{"compound": "polar o-phase (Pca21) HfO2 (101) film with 8 layers of metal ions and vacuum on both sides", "system": "polar axis c, with 1 × (O added as a peroxide) on each face per 36 Å² cell", "method": "r2SCAN+rVV10", "remark": "not checked against measurements; it may have no barrier to the lower form; only metastable", "polar displacement Δz (cation minus anion) in the central layers of the slab, toward the positive surface [Å]": 0.062}